| formula | space group | case | theory | remark | top optical phonon [cm-1] |
|---|---|---|---|---|---|
| HfTiWN3 (hafnium titanium tungsten nitride) | P3m1 | - | PET-OMAD-S (machine-learned potential) | without LO-TO splitting | 581 |
| NiZnSn2 intermetallic | P-3m1 | - | PBE | without LO-TO splitting | 214 |
| TiRuIrAl intermetallic | P4mm | +2% strain applied along the [110] axis | PET-OMat-S (machine-learned potential) | without LO-TO splitting | 395 |
| Ga4TeSeS2 | P3m1 | -1.6% biaxial strain in the (0001) plane | PBE+D3(BJ) | without LO-TO splitting | 340 |
| Al2AsSb | P-4m2 | - | PET-MAD-S 1.6 (machine-learned potential) | without LO-TO splitting | 357 |
| half-Heusler FeSbTa | F-43m | biaxially strained by +1% in the (001) plane | PBEsol | without LO-TO splitting | 272 |
| HfMoTiO6 (hafnium molybdenum titanium oxide) | Imm2 | - | MACE-MPA-0 (machine-learned potential) | without LO-TO splitting | 629 |
| AuO2 (gold oxide) | P4_2/mnm | - | MACE-MPA-0 (machine-learned potential) | without LO-TO splitting | 545 |